Simulation summary

* Sr6Rh2Ag intermetallic (P-31m, no. 162), (11-20) face, 14.7 Å thick layer: DFT-r2SCAN mean distance to the nearest neighbour 2.910 Å, distance between the film's outermost nuclei 13.34 Å, shortest distance between two atoms 2.729 Å
* LiSrZnF6 (lithium strontium zinc fluoride) (P312, no. 149), (11-20) face, 5.1 Å thick layer: DFT-r2SCAN mean distance to the nearest neighbour 1.920 Å, distance between the film's outermost nuclei 4.613 Å, shortest distance between two atoms 1.798 Å
* ZrCuSiP (P4/nmm, no. 129), (100) face, 7.1 Å thick layer: DFT-r2SCAN mean distance to the nearest neighbour 2.418 Å, distance between the film's outermost nuclei 5.635 Å, shortest distance between two atoms 2.253 Å
* MgGaAs (magnesium gallium arsenide) (C2, no. 5), (100) face, 11.1 Å thick layer: DFT-r2SCAN mean distance to the nearest neighbour 2.526 Å, distance between the film's outermost nuclei 10.10 Å, shortest distance between two atoms 2.421 Å
* Ta2Co2Al intermetallic (P4/mbm, no. 127), (100) face, 13.6 Å thick layer: DFT-r2SCAN mean distance to the nearest neighbour 2.495 Å, distance between the film's outermost nuclei 12.17 Å, shortest distance between two atoms 2.410 Å
* orthorhombic MnNiGe, (010) face, 3.6 Å thick layer: DFT-r2SCAN mean distance to the nearest neighbour 2.379 Å, distance between the film's outermost nuclei 2.532 Å, shortest distance between two atoms 2.325 Å
* TaVW4 intermetallic (P4/mmm, no. 123), (110) face, 6.7 Å thick layer: DFT-r2SCAN mean distance to the nearest neighbour 2.668 Å, distance between the film's outermost nuclei 4.552 Å, shortest distance between two atoms 2.632 Å
* YNi2Sb2 (yttrium nickel antimonide), (100) surface slab, thickness ≈ 9 Å, indices referred to the ordered cell, Cu substituted for the outermost Ni: DFT-PBEsol mean distance to the nearest neighbour 2.574 Å, height between the outermost atoms 7.381 Å, distance from a replaced site to the nearest atom of the rest of the film 2.575 Å
* Ir2Sn3 intermetallic (C2/c, no. 15), (100) face, 9.9 Å thick layer: DFT-r2SCAN mean distance to the nearest neighbour 2.590 Å, distance between the film's outermost nuclei 8.410 Å, shortest distance between two atoms 2.580 Å
* Pd4CuIn intermetallic (C2/m, no. 12), (110) face, 10.4 Å thick layer: DFT-r2SCAN mean distance to the nearest neighbour 2.663 Å, distance between the film's outermost nuclei 9.102 Å, shortest distance between two atoms 2.625 Å
* Ba2Sr8Mg intermetallic (C2/m, no. 12), (110) face, 18.2 Å thick layer: DFT-r2SCAN mean distance to the nearest neighbour 3.876 Å, distance between the film's outermost nuclei 18.86 Å, shortest distance between two atoms 3.582 Å
* CsScS2 (cesium scandium sulfide) (R3m, no. 160), (11-20) face, 17.2 Å thick layer: DFT-HSE06 mean distance to the nearest neighbour 2.735 Å, distance between the film's outermost nuclei 17.41 Å, shortest distance between two atoms 2.411 Å
* MnAuAg intermetallic (I4mm, no. 107), (110) face, 11.7 Å thick layer: DFT-PBEsol mean distance to the nearest neighbour 2.714 Å, distance between the film's outermost nuclei 9.437 Å, shortest distance between two atoms 2.688 Å
* Sc2NiIn intermetallic (P4/mmm, no. 123), (110) face, 9.0 Å thick layer: DFT-r2SCAN mean distance to the nearest neighbour 2.686 Å, distance between the film's outermost nuclei 6.955 Å, shortest distance between two atoms 2.472 Å
* Nb3Ru4Al intermetallic (P4/mmm, no. 123), (110) face, 10.8 Å thick layer: DFT-r2SCAN mean distance to the nearest neighbour 2.606 Å, distance between the film's outermost nuclei 9.137 Å, shortest distance between two atoms 2.463 Å
* InBiS (C2/m), sheet, 2 layers: HSE06+D3 mean distance to the nearest neighbour 2.656 Å, height between the outermost atoms 8.820 Å, mean spacing of the layers 5.725 Å
* BaSrSi (Pnma), (100) surface, 8.4 Å film: DFT-HSE06 mean distance to the nearest neighbour 3.278 Å, distance between the film's outermost nuclei 7.552 Å, shortest distance between two atoms 3.117 Å
* Sc6In2O (scandium indium oxide) (Fm-3m, no. 225), (111) face, 15.4 Å thick layer: DFT-r2SCAN mean distance to the nearest neighbour 2.430 Å, distance between the film's outermost nuclei 13.03 Å, shortest distance between two atoms 2.210 Å
* HfCrP (hafnium chromium phosphide) (Pnma, no. 62), (001) face, 11.2 Å thick layer: DFT-PBEsol mean distance to the nearest neighbour 2.452 Å, distance between the film's outermost nuclei 9.831 Å, shortest distance between two atoms 2.360 Å
* Cu5Zn2Al (I4/mmm), (100) surface, 3.7 Å film: DFT-r2SCAN mean distance to the nearest neighbour 2.487 Å, distance between the film's outermost nuclei 2.103 Å, shortest distance between two atoms 2.460 Å
* Au2Sn intermetallic (I4/mmm, no. 139), (100) face, 13.0 Å thick layer: DFT-r2SCAN mean distance to the nearest neighbour 2.783 Å, distance between the film's outermost nuclei 11.07 Å, shortest distance between two atoms 2.771 Å
* Zr4Ru intermetallic (I4/m, no. 87), (100) face, 11.7 Å thick layer: DFT-r2SCAN mean distance to the nearest neighbour 2.758 Å, distance between the film's outermost nuclei 10.76 Å, shortest distance between two atoms 2.648 Å
* CdZnS2 (cadmium zinc sulfide) (Pmn21, no. 31), (100) face, 3.9 Å thick layer: DFT-HSE06 mean distance to the nearest neighbour 2.311 Å, distance between the film's outermost nuclei 2.420 Å, shortest distance between two atoms 2.261 Å
* KTlCl4 (potassium thallium chloride) (I41/a, no. 88), (001) face, 11.3 Å thick layer: DFT-HSE06 mean distance to the nearest neighbour 2.570 Å, distance between the film's outermost nuclei 10.58 Å, shortest distance between two atoms 2.428 Å
* Ca2PtAu intermetallic (Amm2, no. 38), (010) face, 3.9 Å thick layer: DFT-r2SCAN mean distance to the nearest neighbour 2.786 Å, distance between the film's outermost nuclei 2.771 Å, shortest distance between two atoms 2.765 Å
* Sc2InN (Cmcm), (001) surface, 11.2 Å film: DFT-r2SCAN mean distance to the nearest neighbour 2.370 Å, distance between the film's outermost nuclei 9.711 Å, shortest distance between two atoms 2.153 Å
* Zr3C2 (zirconium carbide) (R-3m, no. 166), (11-20) face, 8.3 Å thick layer: DFT-r2SCAN mean distance to the nearest neighbour 2.195 Å, distance between the film's outermost nuclei 6.514 Å, shortest distance between two atoms 2.104 Å
* TaNbC2 (P4/nmm), (100) surface, 9.4 Å film: DFT-r2SCAN mean distance to the nearest neighbour 2.155 Å, distance between the film's outermost nuclei 7.923 Å, shortest distance between two atoms 2.087 Å
* TiNi8 intermetallic (I4/mmm, no. 139), (100) face, 11.1 Å thick layer: DFT-r2SCAN mean distance to the nearest neighbour 2.443 Å, distance between the film's outermost nuclei 9.864 Å, shortest distance between two atoms 2.390 Å
* ZrTiN (zirconium titanium nitride) (C2/m, no. 12), (010) face, 6.3 Å thick layer: DFT-r2SCAN mean distance to the nearest neighbour 2.034 Å, distance between the film's outermost nuclei 4.700 Å, shortest distance between two atoms 1.924 Å
* Ag2Al (Cm), (010) surface, 5.8 Å film: DFT-r2SCAN mean distance to the nearest neighbour 2.650 Å, distance between the film's outermost nuclei 4.367 Å, shortest distance between two atoms 2.635 Å
* Ni2AgIn2, (0001) film, about 10 Å thick (on the ordered crystal's own axes), with Bi for the outermost In: DFT-PBEsol mean distance to the nearest neighbour 2.569 Å, height between the outermost atoms 8.991 Å, distance from a replaced site to the nearest atom of the rest of the film 2.609 Å